When tetragonal ZrAg2In (P4mm) is calculated with MS1, the DOS near E_F (about ±0.2 eV) is 0.581 states/eV per atom and the average Fermi velocity is 4.693 10⁵ m/s.